Computed values

compound & case & method & result \\
\hline
pair of neutral V and Ba atoms in vacuum & lowest-energy electronic state found & scalar-relativistic r2SCAN & HOMO energy at 2.2 Å -2.99 eV; HOMO energy at 2.4 Å -2.94 eV \\
pair of neutral Br and W atoms in vacuum & lowest-energy electronic state found & scalar-relativistic r2SCAN & HOMO energy at 0.8 Å -3.45 eV; HOMO energy at 0.9 Å -3.54 eV; HOMO energy at 1 Å -3.58 eV; HOMO energy at 1.1 Å -4.37 eV; HOMO energy at 1.2 Å -4.55 eV; HOMO energy at 1.3 Å -4.04 eV \\
an isolated pair of neutral Ag and I atoms & lowest electronic state found & scalar-relativistic r2SCAN & HOMO energy at 0.8 Å -2.29 eV; HOMO energy at 0.9 Å -2.06 eV; HOMO energy at 1 Å -4.25 eV; HOMO energy at 1.1 Å -5.60 eV; HOMO energy at 1.2 Å -6.27 eV; HOMO energy at 1.3 Å -6.71 eV \\
an isolated pair of neutral K and Br atoms & lowest electronic state found & scalar-relativistic r2SCAN & HOMO energy at 1.1 Å -2.72 eV; HOMO energy at 1.2 Å -2.90 eV; HOMO energy at 1.3 Å -2.90 eV; HOMO energy at 1.4 Å -2.64 eV; HOMO energy at 1.5 Å -2.62 eV; HOMO energy at 1.6 Å -2.75 eV \\
an isolated pair of neutral Al and Ag atoms & lowest electronic state found & scalar-relativistic r2SCAN & HOMO energy at 1.8 Å -4.31 eV; HOMO energy at 2 Å -4.38 eV; HOMO energy at 2.2 Å -4.43 eV \\
pair of neutral K and V atoms in vacuum & lowest-energy electronic state found & scalar-relativistic r2SCAN & HOMO energy at 1.1 Å -4.43 eV; HOMO energy at 1.2 Å -3.69 eV; HOMO energy at 1.3 Å -3.26 eV; HOMO energy at 1.4 Å -3.00 eV; HOMO energy at 1.5 Å -2.90 eV; HOMO energy at 1.6 Å -2.88 eV \\
pair of neutral B and Os atoms in vacuum & lowest-energy electronic state found & scalar-relativistic r2SCAN & HOMO energy at 0.5 Å -3.60 eV; HOMO energy at 0.6 Å -3.77 eV; HOMO energy at 0.7 Å -4.00 eV; HOMO energy at 0.8 Å -4.19 eV; HOMO energy at 0.9 Å -4.55 eV; HOMO energy at 1 Å -4.56 eV \\
pair of neutral F and Ar atoms in vacuum & lowest-energy electronic state found & scalar-relativistic r2SCAN & HOMO energy at 1.4 Å -4.09 eV; HOMO energy at 1.5 Å -5.21 eV; HOMO energy at 1.6 Å -6.33 eV; HOMO energy at 1.8 Å -8.25 eV; HOMO energy at 2 Å -9.46 eV; HOMO energy at 2.2 Å -9.78 eV \\
pair of neutral Li and Xe atoms in vacuum & lowest-energy electronic state found & scalar-relativistic r2SCAN & HOMO energy at 0.8 Å -2.35 eV; HOMO energy at 0.9 Å -2.55 eV; HOMO energy at 1 Å -2.76 eV; HOMO energy at 1.1 Å -2.89 eV; HOMO energy at 1.2 Å -2.91 eV; HOMO energy at 1.3 Å -2.86 eV \\
pair of neutral Tc and Hg atoms in vacuum & lowest-energy electronic state found & scalar-relativistic r2SCAN & HOMO energy at 1.5 Å -3.97 eV; HOMO energy at 1.6 Å -3.79 eV; HOMO energy at 1.8 Å -3.70 eV; HOMO energy at 2 Å -4.03 eV; HOMO energy at 2.2 Å -3.91 eV; HOMO energy at 2.4 Å -3.75 eV \\
an isolated pair of neutral C and Cs atoms & lowest electronic state found & scalar-relativistic r2SCAN & HOMO energy at 0.45 Å -2.74 eV; HOMO energy at 0.5 Å -2.83 eV; HOMO energy at 0.6 Å -2.43 eV; HOMO energy at 0.7 Å -2.65 eV; HOMO energy at 0.8 Å -3.97 eV; HOMO energy at 0.9 Å -4.38 eV \\
pair of neutral F and Ba atoms in vacuum & lowest-energy electronic state found & scalar-relativistic r2SCAN & HOMO energy at 0.5 Å -3.05 eV; HOMO energy at 0.6 Å -3.41 eV; HOMO energy at 0.7 Å -3.12 eV; HOMO energy at 0.8 Å -2.36 eV; HOMO energy at 0.9 Å -2.35 eV; HOMO energy at 1 Å -2.31 eV \\
pair of neutral Cr and Pb atoms in vacuum & lowest-energy electronic state found & scalar-relativistic r2SCAN & HOMO energy at 0.7 Å -4.67 eV; HOMO energy at 0.8 Å -4.77 eV; HOMO energy at 0.9 Å -4.89 eV; HOMO energy at 1 Å -4.86 eV; HOMO energy at 1.1 Å -4.41 eV; HOMO energy at 1.2 Å -4.65 eV \\
pair of neutral Ar and Cr atoms in vacuum & lowest-energy electronic state found & scalar-relativistic r2SCAN & HOMO energy at 0.5 Å -5.78 eV; HOMO energy at 0.6 Å -6.44 eV; HOMO energy at 0.7 Å -5.27 eV; HOMO energy at 0.8 Å -5.45 eV; HOMO energy at 0.9 Å -4.01 eV; HOMO energy at 1 Å -4.06 eV \\
pair of neutral B and Re atoms in vacuum & lowest-energy electronic state found & scalar-relativistic r2SCAN & HOMO energy at 0.5 Å -3.80 eV; HOMO energy at 0.6 Å -3.34 eV; HOMO energy at 0.7 Å -3.13 eV; HOMO energy at 0.8 Å -3.06 eV; HOMO energy at 0.9 Å -3.98 eV; HOMO energy at 1 Å -3.77 eV \\
an isolated pair of neutral Be and O atoms & lowest electronic state found & scalar-relativistic r2SCAN & HOMO energy at 1.2 Å -6.58 eV \\
an isolated pair of neutral O and Pb atoms & lowest electronic state found & scalar-relativistic r2SCAN & HOMO energy at 0.2 Å -2.21 eV; HOMO energy at 0.25 Å -2.37 eV; HOMO energy at 0.3 Å -2.05 eV; HOMO energy at 0.35 Å -2.12 eV; HOMO energy at 0.4 Å -3.15 eV; HOMO energy at 0.45 Å -3.16 eV \\
an isolated pair of neutral Cl and Pd atoms & lowest electronic state found & scalar-relativistic r2SCAN & HOMO energy at 0.6 Å -3.25 eV; HOMO energy at 0.7 Å -4.38 eV; HOMO energy at 0.8 Å -5.76 eV; HOMO energy at 0.9 Å -6.10 eV; HOMO energy at 1 Å -5.98 eV; HOMO energy at 1.1 Å -5.65 eV \\
pair of neutral P and Ti atoms in vacuum & lowest-energy electronic state found & scalar-relativistic r2SCAN & HOMO energy at 1.6 Å -4.18 eV; HOMO energy at 1.8 Å -4.36 eV; HOMO energy at 2 Å -4.49 eV \\
pair of neutral Sc and Zn atoms in vacuum & lowest-energy electronic state found & scalar-relativistic r2SCAN & HOMO energy at 1.8 Å -3.59 eV; HOMO energy at 2 Å -3.63 eV; HOMO energy at 2.2 Å -3.69 eV; HOMO energy at 2.4 Å -3.44 eV; HOMO energy at 2.6 Å -3.22 eV \\
an isolated pair of neutral Rb and Cd atoms & lowest electronic state found & scalar-relativistic r2SCAN & HOMO energy at 1.3 Å -2.60 eV; HOMO energy at 1.4 Å -2.54 eV; HOMO energy at 1.5 Å -2.47 eV; HOMO energy at 1.6 Å -2.39 eV; HOMO energy at 1.8 Å -2.24 eV; HOMO energy at 2 Å -2.09 eV \\
pair of neutral Al and Mn atoms in vacuum & lowest-energy electronic state found & scalar-relativistic r2SCAN & HOMO energy at 0.15 Å -8.06 eV; HOMO energy at 0.2 Å -6.86 eV; HOMO energy at 0.25 Å -6.01 eV; HOMO energy at 0.3 Å -5.01 eV; HOMO energy at 0.35 Å -5.31 eV; HOMO energy at 0.4 Å -5.90 eV \\
pair of neutral Ne and Tl atoms in vacuum & lowest-energy electronic state found & scalar-relativistic r2SCAN & HOMO energy at 0.25 Å -2.64 eV; HOMO energy at 0.3 Å -2.48 eV; HOMO energy at 0.35 Å -3.44 eV; HOMO energy at 0.4 Å -4.87 eV; HOMO energy at 0.45 Å -5.34 eV; HOMO energy at 0.5 Å -5.35 eV \\
pair of neutral Rb and Ag atoms in vacuum & lowest-energy electronic state found & scalar-relativistic r2SCAN & HOMO energy at 0.7 Å -2.18 eV; HOMO energy at 0.8 Å -2.83 eV; HOMO energy at 0.9 Å -3.13 eV; HOMO energy at 1 Å -3.30 eV; HOMO energy at 1.1 Å -3.35 eV; HOMO energy at 1.2 Å -3.33 eV \\
pair of neutral He and Cr atoms in vacuum & lowest-energy electronic state found & scalar-relativistic r2SCAN & HOMO energy at 1.2 Å -3.67 eV; HOMO energy at 1.3 Å -3.06 eV; HOMO energy at 1.4 Å -3.16 eV; HOMO energy at 1.5 Å -3.26 eV; HOMO energy at 1.6 Å -3.35 eV; HOMO energy at 1.8 Å -3.51 eV \\
system of two uncharged Cs atoms in free space & lowest-energy electronic state found & scalar-relativistic r2SCAN & HOMO energy at 3.75 Å -2.43 eV; HOMO energy at 4 Å -2.40 eV \\
pair of neutral He and Ga atoms in vacuum & lowest-energy electronic state found & scalar-relativistic r2SCAN & HOMO energy at 0.3 Å -5.73 eV; HOMO energy at 0.35 Å -5.69 eV; HOMO energy at 0.4 Å -5.63 eV; HOMO energy at 0.45 Å -5.53 eV; HOMO energy at 0.5 Å -5.40 eV; HOMO energy at 0.6 Å -4.76 eV \\
an isolated pair of neutral H and Na atoms & lowest electronic state found & scalar-relativistic r2SCAN & HOMO energy at 1.2 Å -4.47 eV; HOMO energy at 1.3 Å -4.47 eV; HOMO energy at 1.4 Å -4.46 eV \\
pair of neutral Mo and Sn atoms in vacuum & lowest-energy electronic state found & scalar-relativistic r2SCAN & HOMO energy at 1.4 Å -4.04 eV; HOMO energy at 1.5 Å -3.67 eV; HOMO energy at 1.6 Å -4.00 eV; HOMO energy at 1.8 Å -4.48 eV; HOMO energy at 2 Å -4.76 eV; HOMO energy at 2.2 Å -4.59 eV \\
pair of neutral La and Ta atoms in vacuum & lowest-energy electronic state found & scalar-relativistic r2SCAN & HOMO energy at 1.5 Å -3.68 eV; HOMO energy at 1.6 Å -3.55 eV; HOMO energy at 1.8 Å -2.99 eV; HOMO energy at 2 Å -3.11 eV; HOMO energy at 2.2 Å -3.32 eV \\
pair of neutral Be and As atoms in vacuum & lowest-energy electronic state found & scalar-relativistic r2SCAN & HOMO energy at 0.8 Å -6.18 eV; HOMO energy at 0.9 Å -6.13 eV; HOMO energy at 1 Å -6.19 eV; HOMO energy at 1.1 Å -6.34 eV; HOMO energy at 1.2 Å -6.35 eV; HOMO energy at 1.3 Å -5.97 eV \\
pair of neutral Zr and Te atoms in vacuum & lowest-energy electronic state found & scalar-relativistic r2SCAN & HOMO energy at 1.4 Å -3.46 eV; HOMO energy at 1.5 Å -3.63 eV; HOMO energy at 1.6 Å -3.37 eV; HOMO energy at 1.8 Å -3.97 eV; HOMO energy at 2 Å -3.88 eV; HOMO energy at 2.2 Å -4.06 eV \\